DFT results

crystal	system	functional	remark	E_B(Al 2p3/2) (E_F = 0, calibrated to one experimental line) [eV]	Al 2p3/2 core-level shift with respect to the substrate line [eV]
adsorbate-free Al (111) facet	surface Al atom (bonded to 8 Al, and to O of the adsorbate; 0.3 Å above the adsorbate-free surface's top heavy atom; one of 2 alike) beside the adsorbed product of the step Cu(acac)2 → Cu(acac)* + acac*, coverage 0.91 per nm²	PBEsol ΔSCF on r2SCAN+rVV10 geometries	its lab check passed, but had no case like this; the product may have lower forms	73.13	0.49